compound  space group  lab value  theory  formation energy [eV per atom]
SrFeBe$_2$H$_8$  P$\bar{3}$m1  -  r2SCAN meta-GGA  -0.18
MnCr2O6  C2/m  -  r2SCAN meta-GGA  -2.07
Ba$_2$B$_6$O$_{11}$  Pc  -  r2SCAN meta-GGA  -2.81
RbAcS$_2$  R$\bar{3}$m  -  HSE06 hybrid DFT  -2.07
ordered Sr$_{0.5}$Ca$_{0.5}$CO$_3$  P2$_1$/m  -  r2SCAN meta-GGA  -2.42
MoB2O6  P1  -  r2SCAN meta-GGA  -2.29
Cu$_2$Mn$_8$Se$_9$  Cm  -  r2SCAN meta-GGA  -0.80
LiCaRu$_2$P$_2$  P4mm  -  r2SCAN meta-GGA  -0.89
CsBeAsO$_4$  Pna2$_1$  -  r2SCAN0  -2.12
Ti$_2$CrSi$_6$  C222  -  r2SCAN meta-GGA  -0.39
BaFeO$_3$  R3m  -  r2SCAN+U  -2.21
Ti$_2$MnSi$_6$  C222  -  r2SCAN meta-GGA  -0.37
Cs$_7$Rb$_2$Te$_{10}$  P2/m  -  r2SCAN+rVV10  -0.99
KNi$_2$F$_5$  C2/m  -  r2SCAN+rVV10  -2.43
CsYNiF$_6$  F$\bar{4}$3m  -  r2SCAN+U  -3.37
ZnAl$_2$Te$_4$  I$\bar{4}$2m  -  r2SCAN+rVV10  -0.55
K$_2$CuAs  Cmcm  -  HSE06 hybrid DFT  -0.43
TlCuThSe3  Cmcm  -  HSE06 hybrid DFT  -1.25
BaAlGe  I41md  -  r2SCAN meta-GGA  -0.48
Cu$_4$VSeCl$_6$  F$\bar{4}$3m  -  r2SCAN+U  -0.79
NbVCl4  P2/c  -  r2SCAN+U+rVV10  -1.30
CaZrSe3  Pnma  -  r2SCAN meta-GGA  -1.81
Dy$_3$RuAl$_3$Si$_2$  P$\bar{6}$2m  -  GGA-PBE  -0.75
ZrBr  Pnma  -  GGA-PBE  -0.38
Lu$_2$WOs$_5$Si$_2$  P4/mbm  -  GGA-PBE  -0.37
Si2O3(OH)2·3H2O  P1  H4SiO4 (phase not stated): formation enthalpy = -1481.1 kJ/mol (298 K)  r2SCAN+rVV10  -1.70
Cr$_2$VTe$_4$  C2/m  -  GGA-PBE  -0.22
NaPr(CO$_3$)$_2$  Pmc2$_1$  -  GGA-PBE  -2.11
EuW$_2$Si$_2$N  P4/mmm  -  r2SCAN meta-GGA  -0.50
Si(NH$_3$)H$_4$  R3m  -  r2SCAN+D4  -0.14
rock-salt CaTe  Fm-3m  formation enthalpy = -263.6 kJ/mol (B1, 298.15 K)  GGA-PBE  -1.66
Li$_2$Mn$_3$O$_7$  C2/m  -  PBE+U  -1.88